According to DFT (PBE), ZrNbC$_{2}$ [P4/mmm] has a DOS within ~0.4 eV of E$_{F}$ of 0.304 states/eV per atom.

At the DFT (PBE) level, Pb$_{3}$CdS$_{4}$ (11-20) [R-3m] (6.1 Å thick) shows a surface energy γ of 0.43 J/m^2.

At the DFT (r2SCAN) level, neutral antisite Cd on the Zn sublattice (site 2 of 2) in ordered Mg$_{0.5}$Cd$_{0.25}$Zn$_{0.25}$O [Cm] (32 atoms per supercell) shows an average nearest-neighbor outward relaxation at the defect site of 0.093 angstrom and a largest displacement magnitude among host-lattice atoms of 0.104 angstrom.

According to PET-OMat-S (machine-learned potential), Zr$_{3}$CN [R-3] has a Hill shear modulus of 94.39 GPa, a Young's modulus (Voigt–Reuss–Hill average) of 240.3 GPa, an elastic constant C$_{11}$ of 296.7 GPa, an elastic constant C$_{12}$ of 117.7 GPa, an elastic constant C$_{13}$ of 109.3 GPa and an elastic constant C$_{33}$ of 324.0 GPa.

At the optB88-vdW level, WC-type chromium monocarbide (11-20) [P-6m2] (5.3 Å thick) (remark: doubtful: it includes the strain energy of another functional's geometry) shows a surface energy γ of 3.88 J/m^2.

At the DFT (PBEsol) level, a substitutional Ga impurity at the Si site (site 2 of 3) in ordered Sn$_{0.25}$Si$_{0.25}$Ge$_{0.5}$ [P3m1] (sublattice concentration 1/9) shows an a of 4.099 angstrom, a cell length c of 20.45 angstrom, an average distance from the dopant site to its 4 nearest neighbors of 2.498 angstrom and a relative change in volume per atom of 0.094 %.

At the DFT (PBEsol) level, neutral antisite S on the Sn sublattice in kesterite CZTS (32 atoms per supercell) shows a computed energy of the lowest unoccupied state relative to the highest occupied state of 0.000 eV.

According to DFT (PBE), GeSi$_{5}$ (100) [Imm2] (7.8 Å film with H-terminated surfaces) has a CBM depth below vacuum of 3.52 eV.

According to DFT (LDA), zinc-blende ZnO (110) (6.4 Å thick) has a valence band maximum below the vacuum level of 6.31 eV. When ZnO (P63mc) is measured, the ionisation energy is 7.92 eV.

According to DFT (r2SCAN), Pt2Mo-type VNi$_{2}$ (010) (7.0 Å thick) has a computed band-gap energy of 0.00 eV.

At the MACE-MPA-0 (machine-learned potential) level, ordered Zn$_{0.5}$Cd$_{0.5}$ [C2/m] shows a volume per atom of 19.7 A^3/atom.

According to hybrid DFT (HSE06), a 2D sheet of ordered MoSe$_{0.25}$S$_{0.75}$Te (remark: doubtful) has a CBM depth below vacuum of 4.43 eV.

At the PBE+D3(BJ) level, ordered W$_{0.5}$Mo$_{0.5}$Te$_{2}$ [Pmn2$_{1}$] shows a DOS within ~0.4 eV of E$_{F}$ of 0.335 states/eV per atom.

At the hybrid DFT (HSE06) level, a 2D sheet of ordered Sn$_{0.75}$Ge$_{0.25}$Se [Cm] (2-layer-thick film) shows a computed smallest valence-to-conduction band gap at the same k-point of 0.823 eV.

According to hybrid DFT (HSE06), ordered Mg$_{0.75}$Zn$_{0.25}$F$_{2}$ [Pmmm] has a computed largest energy gap near the Fermi level of 7.796 eV and a computed energy of the lowest unoccupied state relative to the highest occupied state of 7.796 eV.

According to DFT (PBE), TiMoN$_{2}$ (10-10) [P-3m1] (9.9 Å thick) has a DOS within ~0.2 eV of E$_{F}$ of 0.443 states/eV per atom.

According to revPBE, Ga substituting for Si (site 2 of 3) in PbSiC2 [P3m1] (1 in 9) (remark: doubtful: it includes the strain energy of another functional's geometry) has a substitution energy E$_{sub}$ of 0.84 eV.

According to DFT (PBEsol), CoCu (11-20) [P-6m2] (3.7 Å thick) has a surface energy γ of 2.35 J/m^2.

According to PET-OMat-S (machine-learned potential), zinc-blende SiGe [F-43m] has a bulk modulus B$_{0}$ of 72 GPa.

At the DFT (PBEsol) level, Ga$_{5}$AlAs$_{6}$ [P3m1] shows a computed largest energy gap near the Fermi level of 0.531 eV and a computed energy of the lowest unoccupied state relative to the highest occupied state of 0.531 eV.

At the DFT (PBEsol) level, a neutral Ta vacancy in TaTiSi$_{2}$ [Cmmm] (relative to the pure elements, supercell of 32 atoms) (remark: doubtful: it includes the strain energy of another functional's geometry) shows an E$_{f}$ of 2.06 eV.

According to DFT (PBE), the (11-20) surface of HfZrSe4 [R-3m] (5.0 Å film) (remark: doubtful: it includes the strain energy of another functional's geometry) has a surface energy γ of -0.15 J/m^2.

At the RPBE level, OsPtO$_{4}$ (010) [Cmmm] (12.9 Å thick) shows a surface energy γ of 0.72 J/m^2.

According to MACE-MPA-0 (machine-learned potential), ordered W$_{0.5}$Mo$_{1.5}$N [Imm2] has a formation enthalpy of -0.24 eV atom⁻¹.